We ran HSE06 ΔSCF on r2SCAN+rVV10 geometries on an O atom (in C2H5O; bonded to C, and to Si of the surface) of reacted Si(OEt)4 (split into C6H15O3Si (on O) and C2H5O (on Si)) on dehydrated a-SiO₂ surface carrying free OH groups (1.4 per nm²) alongside strained, exposed Si atoms (coverage 0.69 × 10¹⁴ cm⁻²) (remark: its lab check passed, but had no case like this; one small patch, and a learned potential made the glass; the surface is metastable, as it has a lower form; other products may be lower) and found that its oxygen 1s ionisation energy referred to the adsorbate-free surface's vacuum level after calibration against a single measured line is 537.80 eV and its ΔEB(O 1s) relative to the substrate line is -0.36 eV.